Calculated properties

compound & symmetry & system & theory & result \\
\hline
monoclinic Ag$_{2}$AlBS$_{4}$ & #5 & - & DFT-r2SCAN & effective mass of electrons 0.25 m_0 \\
rutile TiO2 & P42/mnm & La substituting for Ti, 25% La & DFT-r2SCAN & lattice parameter along the a axis 4.966 Å; unit-cell edge length c 3.317 Å; avg. dopant–NN distance (6 neighbors) 2.412 Å; ΔV/V (per-atom volumes) 28.20 % \\